formula & space group & system & theory & remark & K$_0$ [GPa] & observed \\
\hline
rhombohedral indium gallium phosphide In$_2$Ga$_5$P$_7$ & R3m & - & PET-OMAD-S+D3(BJ) (machine-learned potential) & - & 79 & - \\
Hg2SSe & P4/nmm & - & SevenNet-l3i5 (machine-learned potential) & - & 52 & - \\
orthorhombic Cu-Al compound CuAl$_3$ & Cmmm & - & DFT-PBEsol & - & 109 & - \\
NbSSe & R3m & on the lattice of MoSSe & PBE+D3(BJ) & - & 68 & - \\
orthorhombic Ti$_2$NF$_2$Cl & Pmmm & - & SevenNet-0 (machine-learned potential) & - & 124 & - \\
2H-gallium monoarsenide & - & - & PET-OMAD-S (machine-learned potential) & - & 65 & GaAs (F-43m): bulk modulus = 75.5 GPa (300 K, adiabatic) \\
cubic GeTiO$_4$ & F$\bar{4}$3m & - & rigid-ion Morse (force field) & - & 103 & - \\
rhombohedral gallium aluminum arsenide Ga$_2$AlAs$_3$ & R3 & - & PET-OMat-S (machine-learned potential) & - & 62 & - \\
trigonal ordered CuIn$_{0.5}$Ga$_{0.5}$O$_2$ & P$\bar{3}$m1 & - & SevenNet-0+D3(BJ) (machine-learned potential) & - & 140 & - \\
tetragonal CaSnO$_2$S & P4/mmm & at the lattice parameters of CaTiO$_2$S & DFT-PBE & - & 173 & - \\
NbMoC2 & P4/mmm & - & DFT-PBEsol & - & 338 & - \\
BaSrZr2O6 & Amm2 & - & rigid-ion Morse (force field) & doubtful & 181 & - \\
Au2In3Bi & R3m & - & PET-OMAD-S (machine-learned potential) & - & 65 & - \\
trigonal copper hafnium nitride CuHfN$_2$ & P3m1 & - & PET-MAD-S 1.6 (machine-learned potential) & - & 209 & - \\
CaMgAsBr & Pmm2 & - & SevenNet-0 (machine-learned potential) & - & 31 & - \\
Mg2HgSTe2 & P3m1 & - & PET-MAD-S 1.6 (machine-learned potential) & - & 42 & - \\
hexagonal Pt-Zn compound Pt$_2$Zn$_3$ & P6$_3$/mmc & - & DFT (r2SCAN) & - & 123 & - \\
Al5P2As2Sb & R3m & - & SevenNet-0 (machine-learned potential) & - & 71 & - \\
monoclinic Ag-Cu-Al compound AgCu$_4$Al$_5$ & C2/m & - & PET-OMat-S (machine-learned potential) & - & 101 & - \\
monoclinic TaTiSiGe & Pm & - & PET-OMat-S (machine-learned potential) & - & 159 & - \\
cubic yttrium(III) phosphide (YP) & Fm$\bar{3}$m & - & PET-MAD-S 1.6 (machine-learned potential) & - & 81 & - \\
tetragonal Ir-Mo-Al compound IrMo$_2$Al & P4/mmm & - & PET-OMat-S (machine-learned potential) & - & 227 & - \\
Mn2HgTe3 & I-4m2 & - & PET-OMat-S (machine-learned potential) & not the ground state & 32 & - \\
hexagonal Co-Ni-Al compound Co$_2$NiAl & P$\bar{6}$m2 & - & MACE-MPA-0 (machine-learned potential) & - & 175 & - \\